According to r2SCAN ΔSCF on r2SCAN+rVV10 geometries, a surface Ti atom (bonded to 5 N, and to N of the adsorbate; 0.2 Å above the adsorbate-free surface's top heavy atom) beside the adsorbed product of the step Zr(NEtMe)4 → Zr(NEtMe)3* + NEtMe* on pristine TiN(100) (coverage 0.86 × 10¹⁴ cm⁻²) (remark: its lab check passed, but had no case like this; the product may have lower forms) has a Ti 2p3/2 binding energy shift relative to the substrate peak of 0.52 eV, a ΔBE_initial(Ti 2p3/2) vs. substrate peak of 0.50 eV and a Ti 2p3/2 final-state shift vs. the substrate line of 0.02 eV. At the PBEsol ΔSCF on r2SCAN+rVV10 geometries level, a surface Ti atom (bonded to 8 Si, and to S of the adsorbate; level with the adsorbate-free surface's top heavy atom) beside reacted SO2 (split into 2 × O (on Si and Ti) and S (on Si and Ti)) on clean C54-TiSi2(001) (coverage 0.64 × 10¹⁴ cm⁻²) (remark: its lab check passed, but had no case like this; the thin slab distorts; the surface is metastable, as it has a lower form; other products may be lower) shows a Ti 2p3/2 binding energy shift relative to the substrate peak of 0.56 eV. According to r2SCAN ΔSCF on r2SCAN+rVV10 geometries, a surface Ti atom (bonded to 5 O, and to O of the adsorbate; 0.7 Å below the adsorbate-free surface's top heavy atom) beside intact adsorbed iPrOH on clean anatase TiO2(101) (coverage 0.86 × 10¹⁴ cm⁻²) (remark: less sure for a transition metal in a compound) has a Ti 2p3/2 binding energy shift relative to the substrate peak of 0.04 eV, a ΔBE_initial(Ti 2p3/2) vs. substrate peak of -0.15 eV and a Ti 2p3/2 final-state shift vs. the substrate line of 0.19 eV.